Crystal & Space group & Functional & Result \\
\hline
YbRu2 & P63/mmc & r2SCAN & magnetic moment at the Yb site 0.42 Bohr magnetons \\
EuRh3B2 & P6/mmm & r2SCAN & magnetic moment at the Eu site 6.74 Bohr magnetons \\
Cr1 Mg1 O6 Pa1 & C2 & r2SCAN & magnetic moment at the Cr site 0.89 Bohr magnetons \\
Fe1 S6 Ta3 & P6_322 & r2SCAN & magnetic moment at the Fe site 3.20 Bohr magnetons; magnetic moment at the S site 0.04 Bohr magnetons \\
Ni1 Sr7 & C2/c & r2SCAN & magnetic moment at the Ni site 0.15 Bohr magnetons \\
Hf2 Mg1 Zr2 & Cmcm & r2SCAN & magnetic moment at the Zr site 0.18 Bohr magnetons \\
Ce1 Cl6 Na1 Pu1 & P4_2nm & r2SCAN+U & magnetic moment at the Ce site 1.19 Bohr magnetons; magnetic moment at the Pu site 5.34 Bohr magnetons \\
F6 Ir1 Ra1 & R-3m & r2SCAN & magnetic moment at the Ir site 0.51 Bohr magnetons \\
Br8 Li1 Np1 Sn2 & P2/m & r2SCAN+rVV10 & magnetic moment at the Np site 3.76 Bohr magnetons \\
Ce2 Cs2 Pa1 Se6 & C2/m & r2SCAN+rVV10 & magnetic moment at the Ce site 1.01 Bohr magnetons; magnetic moment at the Pa site -0.97 Bohr magnetons \\
C1 Cl2 Eu2 N2 & C2/m & r2SCAN & magnetic moment at the Eu site 6.78 Bohr magnetons \\
Ag2 Ca1 F8 Ir1 & P2/m & r2SCAN & magnetic moment at the Ag site 0.10 Bohr magnetons; magnetic moment at the Ir site 0.37 Bohr magnetons \\
Cu1 F11 Pd1 Zr2 & C2/m & r2SCAN & magnetic moment at the Cu site 0.24 Bohr magnetons; magnetic moment at the Pd site 1.31 Bohr magnetons \\
CuMnTe4 & P21/c & r2SCAN+rVV10 & magnetic moment at the Cu site -0.08 Bohr magnetons; magnetic moment at the Mn site 4.21 Bohr magnetons \\
Hf1 Y2 Zn6 & P6/mmm & r2SCAN & magnetic moment at the Y site 0.04 Bohr magnetons; magnetic moment at the Hf site 0.21 Bohr magnetons \\
As1 Fe1 N1 Pa1 & P4/nmm & r2SCAN & magnetic moment at the Pa site 0.04 Bohr magnetons; magnetic moment at the Fe site 2.93 Bohr magnetons \\
Co1 Fe1 Si2 Y1 & I-4m2 & r2SCAN & magnetic moment at the Fe site 0.80 Bohr magnetons; magnetic moment at the Co site -0.53 Bohr magnetons \\
B6 Ca1 Fe12 & R-3m & r2SCAN & magnetic moment at the Ca site -0.10 Bohr magnetons; magnetic moment at the B site -0.20 Bohr magnetons \\
Cu1 F6 K1 Rb1 & P312 & r2SCAN & magnetic moment at the Cu site 0.53 Bohr magnetons \\
B2 Cr1 Fe1 & Pmc2_1 & r2SCAN & magnetic moment at the Cr site 1.53 Bohr magnetons; magnetic moment at the Fe site 2.10 Bohr magnetons \\
K2Cu2MnTe4 & C2/m & r2SCAN+rVV10 & magnetic moment at the Cu site -0.05 Bohr magnetons; magnetic moment at the Mn site 4.10 Bohr magnetons \\
K3 O8 Si2 U1 & P-3m1 & r2SCAN+U & magnetic moment at the U site 0.89 Bohr magnetons \\
Cs1 Fe1 Se3 Ti1 & P2_1/m & r2SCAN+rVV10 & magnetic moment at the Fe site 3.19 Bohr magnetons; magnetic moment at the Ti site -0.55 Bohr magnetons \\
Br2 Cl4 Ir1 Tl2 & C2/m & r2SCAN+rVV10 & magnetic moment at the Ir site 0.45 Bohr magnetons; magnetic moment at the Br site 0.05 Bohr magnetons; magnetic moment at the Cl site 0.05 Bohr magnetons \\
Mn1 Mo1 O8 Pa2 & I-4m2 & r2SCAN+U & magnetic moment at the Mn site 4.38 Bohr magnetons; magnetic moment at the Mo site -1.31 Bohr magnetons \\
O12 Pu3 Rb2 Zr1 & R-3 & r2SCAN+U & magnetic moment at the Pu site 1.92 Bohr magnetons \\
Fe2NiZn & P4mm & r2SCAN & magnetic moment at the Ni site 0.47 Bohr magnetons; magnetic moment at the Zn site -0.05 Bohr magnetons \\
Cs4TlCe3Se8 & R-3m & r2SCAN+rVV10 & magnetic moment at the Ce site 0.77 Bohr magnetons \\
Co1 Fe5 Pt4 & Pmmm & r2SCAN & magnetic moment at the Co site 1.92 Bohr magnetons \\
scheelite-type EuMoO4 & - & r2SCAN & magnetic moment at the Eu site 6.57 Bohr magnetons; magnetic moment at the Mo site 0.13 Bohr magnetons \\
Ca4LaZn5 & P4/mmm & r2SCAN & magnetic moment at the La site 0.11 Bohr magnetons \\
Yb(CO3)(OH) & P2_12_12_1 & r2SCAN & magnetic moment at the Yb site 0.93 Bohr magnetons \\